{"formula": "CuPSe", "sg": "Pnma, #62", "case": "(001) face, t_film = 10.7 Å", "xc": "r²SCAN+SOC", "density of states within about 0.2 eV of the Fermi level [states/eV per atom]": 0.476}
{"formula": "BaSrCuGe", "sg": "R3m", "case": "(11-20) surface, 10.8 Å film", "xc": "EV93", "density of states within about 0.2 eV of the Fermi level [states/eV per atom]": 0.623}
{"formula": "CuAg₄", "sg": "I4/m, #87", "xc": "PBEsol", "density of states within about 0.2 eV of the Fermi level [states/eV per atom]": 0.273}
{"formula": "AuPdSrAs₂", "case": "(100) thin film, approximately 9 Å thick, indexed in the ordered unit cell, with Cd on the outermost Au sites", "xc": "SCAN+rVV10", "density of states within about 0.2 eV of the Fermi level [states/eV per atom]": 0.374}
{"formula": "Sn₄Ir", "sg": "P4/nbm, #125", "xc": "PBEsol", "density of states within about 0.2 eV of the Fermi level [states/eV per atom]": 0.341}
{"formula": "GaNb₂N", "sg": "P6₃/mmc, #194", "case": "(11-20) face, t_film = 7.8 Å", "xc": "HSE06", "density of states within about 0.2 eV of the Fermi level [states/eV per atom]": 0.433}
{"formula": "GaInPdBa", "sg": "R3m, #160", "case": "(11-20) face, t_film = 8.9 Å", "xc": "r2SCAN", "remark": "doubtful", "density of states within about 0.2 eV of the Fermi level [states/eV per atom]": 0.540}
{"formula": "Ga₂PdRu", "sg": "P4/mmm, #123", "case": "(110) face, t_film = 10.8 Å", "xc": "HSE06", "remark": "doubtful", "density of states within about 0.2 eV of the Fermi level [states/eV per atom]": 0.326}
{"formula": "Al₃ZnTi₂", "case": "(100) thin film, thickness ≈ 8 Å, indices referred to the ordered cell", "xc": "TM", "density of states within about 0.2 eV of the Fermi level [states/eV per atom]": 0.616}
{"formula": "RhAs (rhodium monoarsenide)", "case": "(100) thin film, thickness ≈ 11 Å, Sb substituted for the outermost As", "xc": "r2SCAN", "density of states within about 0.2 eV of the Fermi level [states/eV per atom]": 0.608}
{"formula": "Al₃Au₂NiZrSc₂", "case": "(010) thin film, ~12 Å thick ({10-10} of the parent hexagonal lattice), outermost Au replaced by Cu", "xc": "r2SCAN", "density of states within about 0.2 eV of the Fermi level [states/eV per atom]": 0.578}
{"formula": "Zr₂SSe₂Te", "sg": "Cm, #8", "xc": "TM", "density of states within about 0.2 eV of the Fermi level [states/eV per atom]": 0.081}
{"formula": "InZn₂Au₂", "sg": "P4/mbm, #127", "xc": "PBEsol", "density of states within about 0.2 eV of the Fermi level [states/eV per atom]": 0.301}
{"formula": "Pd3Se", "sg": "Cmcm", "case": "(100) surface, 3.8 Å film", "xc": "HSE06", "density of states within about 0.2 eV of the Fermi level [states/eV per atom]": 0.369}
{"formula": "LaAu2Zn2", "sg": "I4/mmm", "case": "(100) surface, 8.2 Å film", "xc": "r²SCAN+SOC", "density of states within about 0.2 eV of the Fermi level [states/eV per atom]": 0.543}
{"formula": "La₆C₂N", "sg": "C2/m, #12", "xc": "vdW-DF-C09", "density of states within about 0.2 eV of the Fermi level [states/eV per atom]": 0.762}
{"formula": "PtK₂RbO₄", "sg": "I-4m2, #119", "case": "(100) face, t_film = 12.7 Å", "xc": "r²SCAN+D3(BJ)-ATM", "density of states within about 0.2 eV of the Fermi level [states/eV per atom]": 1.461}
{"formula": "RhRuNbSc", "sg": "F-43m, #216", "xc": "vdW-DF-cx", "density of states within about 0.2 eV of the Fermi level [states/eV per atom]": 0.831, "mean Fermi velocity [10⁵ m/s]": 3.147}
{"formula": "MgMnAu2", "sg": "Fm-3m", "case": "(110) surface, 4.5 Å film", "xc": "PBEsol+SOC", "density of states within about 0.2 eV of the Fermi level [states/eV per atom]": 0.593, "largest spin moment on one atom [μB]": 4.007, "largest orbital moment on one atom, in size [μB]": 0.020}
{"formula": "Zn₅Ag₄", "case": "(100) thin film, t_film ≈ 8 Å, surface ∥ parent {110}_cubic", "xc": "optPBE-vdW", "density of states within about 0.2 eV of the Fermi level [states/eV per atom]": 0.337}
{"formula": "PuRu", "sg": "Pm-3m", "case": "(110) surface, 4.7 Å film", "xc": "r2SCAN", "remark": "doubtful", "density of states within about 0.2 eV of the Fermi level [states/eV per atom]": 1.407, "spin polarisation near the Fermi level [%]": 53.14, "largest spin moment on one atom [μB]": 4.693}
{"formula": "Ca3AgGa3Sn2", "sg": "P-62m", "case": "(10-10) surface, 12.5 Å film", "xc": "PBEsol", "remark": "doubtful", "density of states within about 0.2 eV of the Fermi level [states/eV per atom]": 0.397}
{"formula": "Pt₅V₄Ti", "sg": "P4/mmm, #123", "case": "(110) face, t_film = 7.6 Å", "xc": "HSE06", "density of states within about 0.2 eV of the Fermi level [states/eV per atom]": 0.822}
{"formula": "Y4Al2O", "case": "(100) film, about 11 Å thick (on the ordered crystal's own axes), with Sc for the outermost Y", "xc": "PBEsol", "density of states within about 0.2 eV of the Fermi level [states/eV per atom]": 0.852}
{"formula": "CaLa3Pt2", "sg": "Pmc21", "case": "(110) surface, 8.6 Å film", "xc": "vdW-DF-cx", "density of states within about 0.2 eV of the Fermi level [states/eV per atom]": 1.016}
{"formula": "PdPtSi₂", "sg": "Pmc2₁, #26", "case": "(010) face, t_film = 12.0 Å", "xc": "PBEsol", "density of states within about 0.2 eV of the Fermi level [states/eV per atom]": 0.489}
{"formula": "FeRu₂Ta", "sg": "Fm-3m, #225", "case": "(110) face, t_film = 6.5 Å", "xc": "PBEsol", "density of states within about 0.2 eV of the Fermi level [states/eV per atom]": 0.972, "spin polarisation near the Fermi level [%]": -10.85, "largest spin moment on one atom [μB]": 2.950}
{"formula": "Mg5In4Al", "sg": "P4/mmm", "case": "(110) surface, 9.0 Å film", "xc": "LDA", "density of states within about 0.2 eV of the Fermi level [states/eV per atom]": 0.432}
{"formula": "AgTi₃Te₆", "sg": "R-3, #148", "case": "(11-20) face, t_film = 6.6 Å", "xc": "PBEsol", "density of states within about 0.2 eV of the Fermi level [states/eV per atom]": 0.812}
{"formula": "LaZnAl", "sg": "Imm2", "case": "(100) surface, 6.9 Å film", "xc": "HSEsol+SOC", "density of states within about 0.2 eV of the Fermi level [states/eV per atom]": 0.671}
{"formula": "C14 Mn₂Nb", "case": "(10-10) face, t_film = 4.1 Å", "xc": "PBEsol", "density of states within about 0.2 eV of the Fermi level [states/eV per atom]": 1.426, "spin polarisation near the Fermi level [%]": -18.44, "largest spin moment on one atom [μB]": 3.036}
{"formula": "Ni₂SrGe", "sg": "R-3m, #166", "case": "(11-20) face, t_film = 6.1 Å", "xc": "HSE06", "density of states within about 0.2 eV of the Fermi level [states/eV per atom]": 0.487}